AgGa₈Pt in C222 by PBEsol (remark: doubtful: the cell and its end members may not have kept one structure) → ΔH_mix relative to PtGa₄ (Ccce) and AgGa₄ (Ccce) 3.830 meV atom⁻¹